With r2SCAN meta-GGA, we obtain for P42/nmc-phase Hf<sub>0.5</sub>Zr<sub>0.5</sub>O<sub>2</sub> with 6.25% Y and 6.25% Sc cation substitution, compensated by vacancies on 3.12% of the O sites (stress-free, one quasi-random Hf14Zr14Y2Sc2O62 cell) (remark: the same calculation in r2SCAN+rVV10 missed its lab check; the tetragonal cell is distorted, and is tetragonal only on average) an average clamped static dielectric constant of 35.5, a lowest principal clamped static permittivity ε^S of 21.7, an intermediate principal static dielectric constant (strain-clamped) of 37.3 and a highest principal static k value at fixed strain of 47.5.

Calculations on polar orthorhombic (Pca21) ZrO2 with N on 3.12% of the anion sites and H on 3.12% of the anion sites (stress-free, Zr32O60N2H2 cell) with HSE06 hybrid DFT yield an average clamped static dielectric constant of 24.6, a static dielectric tensor component ε<sub>11</sub> at fixed strain, with 1 along the long axis a of 21.1, an ε<sub>22</sub>(0), electronic plus ionic, at fixed strain of 25.4 and a static dielectric tensor component ε<sub>33</sub> at fixed strain, with 3 along the polar axis c of 27.2.

With DFT-LDA, we obtain for tetragonal (P42/nmc) ZrO2 with Y on 12.5% of the cation sites and compensating vacancies on 3.12% of the O sites (clamped to the polar phase's (001) plane at +2% biaxial strain, in its own lowest orientation, one quasi-random Zr28Y4O62 cell) (remark: the same calculation in r2SCAN+rVV10 missed its lab check; the tetragonal cell is distorted, and is tetragonal only on average) an average clamped static dielectric constant of 32.3, a static permittivity normal to the film at fixed strain, with its fourfold axis in the film's plane of 36.6, a lowest principal clamped static permittivity ε^S of 23.5, an intermediate principal static dielectric constant (strain-clamped) of 34.9 and a highest principal static k value at fixed strain of 38.7.

With r2SCAN meta-GGA, we obtain for monoclinic (P21/c) ZrO2 with Ga on 6.25% of the cation sites and compensating vacancies on 1.56% of the O sites (clamped to the polar phase's (001) plane at -3% biaxial strain, in its own lowest orientation, one quasi-random Zr30Ga2O63 cell) (remark: not checked against measurements) an average clamped static dielectric constant of 19.1, a clamped static out-of-plane κ for the long axis along the film normal and the 2-fold axis in the film plane of 16.4, an average high-frequency dielectric constant ε<sub>∞</sub> of 4.82, a lowest principal clamped static permittivity ε^S of 15.9, an intermediate principal static dielectric constant (strain-clamped) of 20.1 and a highest principal static k value at fixed strain of 21.3.

With DFT (PBEsol), we obtain for P21/c HfO<sub>2</sub> with 6.25% of the cations replaced by Er, charge-balanced by O vacancies at 1.56% site concentration (clamped to the polar phase's (001) plane at +2% biaxial strain, in its own lowest orientation, one quasi-random Hf30Er2O63 cell) (remark: not checked against measurements) an average clamped static dielectric constant of 17.9, a clamped static ε<sub>⊥</sub> with the long axis and the twofold axis in-plane of 20.2, an average high-frequency dielectric constant ε<sub>∞</sub> of 4.86, a lowest principal clamped static permittivity ε^S of 15.4, an intermediate principal static dielectric constant (strain-clamped) of 18.0 and a highest principal static k value at fixed strain of 20.2.

With r2SCAN meta-GGA, we obtain for ZrO<sub>2</sub> in the tetragonal P42/nmc structure with Lu replacing 6.25% of the cations, charge-balanced by vacancies on 1.56% of the O sites (stress-free, one quasi-random Zr30Lu2O63 cell) (remark: the same calculation in r2SCAN+rVV10 missed its lab check) an average clamped static dielectric constant of 46.5, a lowest principal clamped static permittivity ε^S of 20.2, an intermediate principal static dielectric constant (strain-clamped) of 58.0 and a highest principal static k value at fixed strain of 61.2.

With r²SCAN+rVV10, we obtain for Hf<sub>0.5</sub>Zr<sub>0.5</sub>O<sub>2</sub> (polar orthorhombic, No. 29) doped with Ga on 6.25% of cation sites and F on 3.12% of anion sites (stress-free, one quasi-random Hf15Zr15Ga2O62F2 cell) an average clamped static dielectric constant of 22.9, a static dielectric tensor component ε<sub>11</sub> at fixed strain, with 1 along the long axis a of 20.1, an ε<sub>22</sub>(0), electronic plus ionic, at fixed strain of 24.2 and a static dielectric tensor component ε<sub>33</sub> at fixed strain, with 3 along the polar axis c of 24.4.

Calculations on P21/c HfO<sub>2</sub> with 6.25% of the cations replaced by Ba, charge-balanced by O vacancies at 3.12% site concentration (clamped to the polar phase's (001) plane at +2% biaxial strain, in its own lowest orientation, one quasi-random Hf30Ba2O62 cell) with DFT (PBEsol) (remark: not checked against measurements) yield an average clamped static dielectric constant of 19.4, a clamped static ε<sub>⊥</sub> with the long axis and the twofold axis in-plane of 22.3, an average high-frequency dielectric constant ε<sub>∞</sub> of 4.88, a lowest principal clamped static permittivity ε^S of 16.5, an intermediate principal static dielectric constant (strain-clamped) of 19.2 and a highest principal static k value at fixed strain of 22.5.

Calculations on HfO<sub>2</sub> in the tetragonal P42/nmc structure with Ni replacing 6.25% of the cations, charge-balanced by vacancies on 3.12% of the O sites (stress-free, one quasi-random Hf30Ni2O62 cell) with r2SCAN meta-GGA (remark: the same calculation in r2SCAN+rVV10 missed its lab check; the tetragonal cell is distorted, and is tetragonal only on average; functionals disagree widely) yield an average clamped static dielectric constant of 46.3, a lowest principal clamped static permittivity ε^S of 18.9, an intermediate principal static dielectric constant (strain-clamped) of 31.6 and a highest principal static k value at fixed strain of 88.5.

With r²SCAN+rVV10 with PBEsol's Born charges and ε∞, we obtain for a rutile TiO<sub>2</sub> supercell (16 formula units) containing 1 oxygen vacancy and 2 Al substituting for Ti (lowest arrangement found, stress-free, space group Fmm2, the ideal rutile cell's axes a ≤ b, single domain at 0 K and fixed strain) (remark: this method missed its lab check; a very soft mode makes the permittivity uncertain along one axis; functionals disagree over twofold along one direction; functionals disagree on whether it's polar; the cell is polar, so this may be a frozen ferroelectric's response; undoped rutile TiO2 comes out much too soft) an average total (electronic + ionic) dielectric constant of 381, a static relative permittivity along the a axis of 96.8, a zero-frequency dielectric constant for E ∥ b of 96.8 and a static permittivity parallel to the c axis of 950.

Calculations on polar orthorhombic (Pca21) HfO2 with Lu on 6.25% of the cation sites and compensating vacancies on 1.56% of the O sites ((001) film at 0% biaxial strain, one quasi-random Hf30Lu2O63 cell) with r²SCAN+rVV10 (remark: not checked against measurements) yield an average clamped static dielectric constant of 20.7, an out-of-plane static dielectric constant at fixed strain of 21.6, an average high-frequency dielectric constant ε<sub>∞</sub> of 4.67, a static dielectric tensor component ε<sub>11</sub> at fixed strain, with 1 along the long axis a of 18.5, an ε<sub>22</sub>(0), electronic plus ionic, at fixed strain of 22.1 and a static dielectric tensor component ε<sub>33</sub> at fixed strain, with 3 along the polar axis c of 21.6.

With DFT-LDA, we obtain for the Ruddlesden-Popper phase Sr<sub>2</sub>TiO<sub>4</sub> ((001) film at +2% biaxial strain, space group I4/mmm, the ideal Ruddlesden-Popper cell's axes a ≤ b, single domain at 0 K and fixed strain) (remark: the same calculation in r2SCAN+rVV10 missed its lab check; functionals disagree on whether it's polar) an average total (electronic + ionic) dielectric constant of 480, a zero-frequency dielectric constant for E ⊥ film plane of 16.9, a static relative permittivity along the a axis of 710, a zero-frequency dielectric constant for E ∥ b of 710 and a static permittivity parallel to the c axis of 16.9.